[HSE06 on r²SCAN geometries] amorphous InGaZnO4, In atom (neighbours O at 2.02, 2.02, 2.10 and 2.21 Å; H at 2.12 Å; nearest metal Zn at 2.93 Å; 2.12 Å from the defect) at an O vacancy holding two H (charge +1; as two H on metals; the missing O was bonded to 2 In, 1 Ga and 1 Zn; nearest metals In at 2.1 Å, Zn at 2.2 Å, Ga at 2.3 Å, In at 2.7 Å and Zn at 3.1 Å) (remark: a learned potential made the glass; the structure isn't a minimum in HSE06; this method's Ga and In couplings were 30 to 70% too small in two measured radicals; the isotropic part lacks core polarization; this form is never the stable one in HSE06): ¹¹⁵In Fermi contact hyperfine coupling = -171 MHz, ¹¹⁵In A-tensor principal value (smallest by absolute value) = -155 MHz, principal hyperfine parameter A_ii of ¹¹⁵In (second largest in magnitude) = -178 MHz, strongest principal hyperfine coupling to the indium-115 nucleus = -180 MHz